Calculated properties

| compound | space group | case | theory | remark | result | lab value |
|---|---|---|---|---|---|---|
| orthorhombic BiTaSe4 | No. 65 | - | r2SCAN+rVV10 | - | theoretical bandgap 0.00 eV | - |
| rock-salt lithium chloride | No. 225 | +2% isotropic strain within the (001) plane | HSE06 | - | theoretical lowest direct bandgap 7.773 eV | unstrained LiCl (rock salt, Fm-3m): band gap 9.4 eV (mostly low-temperature values) |
| monoclinic CuInBr2I2 | No. 10 | - | MACE-MPA-0+D3(BJ) (machine-learned potential) | - | isotropic shear modulus μ (Hill approximation) 8.26 GPa; VRH Young's modulus 21.33 GPa; VRH Poisson's ratio 0.292 | - |
| Hg2CrO4 | - | ultrathin sheet, lattice fixed to that of Hg2MoO4 | r2SCAN | doubtful | valence band maximum below the vacuum level 7.69 eV | - |
| tetragonal MnCoAl2 | No. 123 | +2.4% isotropic strain within the (110) plane | optB88-vdW | - | average DOS within approximately ±0.2 eV of the Fermi level 0.731 states/eV per atom; mean magnitude of the group velocity on the Fermi surface 2.756 10⁵ m/s; spin polarization near EF -67.13 %; highest spin magnetic moment among all atomic sites 1.598 μB | - |
| zinc-blende boron monophosphide | - | - | PBE | - | calculated density 2.945 g/cc; mean nearest-neighbor separation 1.971 angstrom; lattice constant a 4.551 angstrom; avg. NN distance at the P site (4 neighbors) 1.971 angstrom | density 2.97 g/cm³ (cubic), a = 4.54 Å (cubic) |
| cubic Au (gold) | No. 225 | - | PBEsol | - | average DOS within approximately ±0.2 eV of the Fermi level 0.285 states/eV per atom; mean magnitude of the group velocity on the Fermi surface 13.35 10⁵ m/s; Drude ħω_p (rms average over x, y and z) 8.891 eV; direction-averaged ρλ 8.438 10⁻¹⁶ Ω m² | plasma energy 8.83 eV (optical constants) |
| InSc2AlN4 | P-4m2 | - | PBE | - | lattice constant a 3.423 angstrom; lattice parameter c 9.495 angstrom; calculated density 4.295 g/cc; mean nearest-neighbor separation 2.057 angstrom; distance from aluminum to the closest atom in its first coordination shell 1.967 angstrom; longest Al–neighbour distance in the first coordination sphere 1.967 angstrom | - |